Simulation summary

LaAg2 (Imma), neutral La vacancy / DFT-r2SCAN / change of the net moment by a vacancy: 0.00 μB
Ta12Al8CN3 (R32), NSP calculation / DFT-r2SCAN / calculated band gap: 0.00 eV
ordered Ge0.25Si0.75O2 (Immm) / derived from HSE06, and from the study of self-trapping (r2SCAN, with the carrier's self-interaction removed), with any spin-orbit correction / calculated band gap, with any spin-orbit shift, less the depth of the self-trapped electron's level: 4.18 eV
Cu2Sb-type MnAlGe (P4/nmm) / DFT-r2SCAN / largest atomic moment: 2.56 μB / magnetisation: 0.62 T / size of the spin polarisation at Fermi level: 46 % / lead of parallel spins over the best other order: 25 meV per magnetic atom; vs observed: ordered moment 1.7 μB (Cu2Sb type, for Mn, M(I) site), saturation magnetisation 0.36 T